Computed values

Task: estimate the r²SCAN result for Sr4Pb4Si3Ge [Pm].
Answer: volume 29.0 Å³ per atom

Q: What does PET-OMat-S (machine-learned potential) give for CoPt3Ni3 [Imm2]?
A: The volume is 13.1 Å³ per atom.

Q: What does GGA-PBEsol give for NaLiO2 [P-6m2]?
A: The volume is 11.0 Å³ per atom.

Task: estimate the vdW-DF-cx result for PdPt2F9 [P321] (remark: doubtful: it relaxed to a cell whose proportions differ from the given one's by over 8%).
Answer: volume 13.5 Å³ per atom

Task: estimate the rVV10 result for MoReS3Te [Pmn21].
Answer: volume 20.2 Å³ per atom

Q: What does optPBE-vdW give for HfTi3Se8 [P-3m1]?
A: The volume is 23.8 Å³ per atom.

Task: estimate the r²SCAN result for FeRh4ZnPb2 [P4/mmm].
Answer: volume 15.7 Å³ per atom

Q: What does AM05 give for TiHf8 [P6/mmm]?
A: The volume is 20.9 Å³ per atom.